DFT results

r2SCAN predicts that BiCdF6 [P-31c] has an electrons per atom (filled shells, Bi 6s) of 1.5, a band centre from the valence band top (filled shells, Bi 6s) of -8.23 eV, an electrons per atom (filled shells, Bi 6p) of 0.9, a band centre from the valence band top (filled shells, Bi 6p) of -5.08 eV, an electrons per atom (filled shells, Cd 4d) of 9.9 and a band centre from the valence band top (filled shells, Cd 4d) of -6.45 eV.
r2SCAN+U predicts that GaGeMoO6 [P42nm] has an electrons per atom (filled shells, Ge 4p) of 0.9, a band centre from the valence band top (filled shells, Ge 4p) of -5.11 eV, an electrons per atom (filled shells, Mo 4d) of 3.4, a band centre from the valence band top (filled shells, Mo 4d) of -3.79 eV, an electrons per atom (filled shells, O 2p) of 4.9 and a band centre from the valence band top (filled shells, O 2p) of -3.09 eV.
r2SCAN+rVV10 gives Ba5CaTe6 [C2/m] an electrons per atom (filled shells, Ba 5p) of 6.0, a band centre from the valence band top (filled shells, Ba 5p) of -12.57 eV, an electrons per atom (filled shells, Te 5s) of 1.9, a band centre from the valence band top (filled shells, Te 5s) of -9.39 eV, an electrons per atom (filled shells, Te 5p) of 5.4 and a band centre from the valence band top (filled shells, Te 5p) of -1.06 eV.
r2SCAN+rVV10 gives Hf3NbS8 [#166] an electrons per atom (filled shells, Hf 5d) of 2.7, an electrons per atom (filled shells, Nb 4d) of 3.8, an electrons per atom (filled shells, S 3p) of 4.5 and a band centre from the Fermi level (filled shells, S 3p) of -3.51 eV.
r2SCAN gives Sc2RuGa [P4/mmm] an electrons per atom (filled shells, Sc 3d) of 1.8, a band centre from the Fermi level (filled shells, Sc 3d) of -1.94 eV, an electrons per atom (filled shells, Ru 4d) of 7.5, a band centre from the Fermi level (filled shells, Ru 4d) of -2.09 eV, an electrons per atom (filled shells, Ga 4s) of 1.2 and a band centre from the Fermi level (filled shells, Ga 4s) of -6.52 eV.
r2SCAN predicts that Zr4CP2N [P-3m1] has an electrons per atom (filled shells, N 2p) of 4.1 and a band centre from the Fermi level (filled shells, N 2p) of -4.86 eV.
r2SCAN gives Ag3IrO4 [P4122] an electrons per atom (filled shells, Ag 4d) of 9.8, a band centre from the valence band top (filled shells, Ag 4d) of -3.04 eV, an electrons per atom (filled shells, Ir 5d) of 6.4, a band centre from the valence band top (filled shells, Ir 5d) of -4.08 eV, an electrons per atom (filled shells, O 2p) of 4.9 and a band centre from the valence band top (filled shells, O 2p) of -4.26 eV.
r2SCAN+rVV10 predicts that Au2RuCl6 [#15] has an electrons per atom (filled shells, Au 5d) of 9.6, a band centre from the Fermi level (filled shells, Au 5d) of -2.84 eV, an electrons per atom (filled shells, Ru 4d) of 6.4, a band centre from the Fermi level (filled shells, Ru 4d) of -3.34 eV, an electrons per atom (filled shells, Cl 3p) of 5.3 and a band centre from the Fermi level (filled shells, Cl 3p) of -3.47 eV.
r2SCAN predicts that Ba2Pd3Sn5 [#72] has an electrons per atom (filled shells, Ba 5p) of 6.0, a band centre from the Fermi level (filled shells, Ba 5p) of -13.59 eV, an electrons per atom (filled shells, Pd 4d) of 9.4, a band centre from the Fermi level (filled shells, Pd 4d) of -3.15 eV, an electrons per atom (filled shells, Sn 5s) of 1.5 and a band centre from the Fermi level (filled shells, Sn 5s) of -7.26 eV.
r2SCAN gives Ti2Rh3Al [P-3m1] an electrons per atom (filled shells, Ti 3d) of 2.7, a band centre from the Fermi level (filled shells, Ti 3d) of -2.86 eV, an electrons per atom (filled shells, Rh 4d) of 8.4, a band centre from the Fermi level (filled shells, Rh 4d) of -3.58 eV, an electrons per atom (filled shells, Al 3p) of 2.3 and a band centre from the Fermi level (filled shells, Al 3p) of -4.10 eV.
r2SCAN+rVV10 gives BiNbF10 [#2] an electrons per atom (filled shells, F 2p) of 5.5 and a band centre from the valence band top (filled shells, F 2p) of -1.48 eV.
r2SCAN gives Mg2CuGa2 [#12] an electrons per atom (filled shells, Cu 3d) of 9.7, a band centre from the Fermi level (filled shells, Cu 3d) of -3.64 eV, an electrons per atom (filled shells, Ga 4s) of 1.5, a band centre from the Fermi level (filled shells, Ga 4s) of -6.49 eV, an electrons per atom (filled shells, Ga 4p) of 3.0 and a band centre from the Fermi level (filled shells, Ga 4p) of -2.94 eV.